Simulation summary

AuBiS$_{2}$ (space group R$\bar{3}$m) by PET-OMat-S (machine-learned potential) → cell volume per atom 22 Å³ per atom
Pb2SnHgSe4 (space group P2/m) by r2SCAN meta-GGA → cell volume per atom 27 Å³ per atom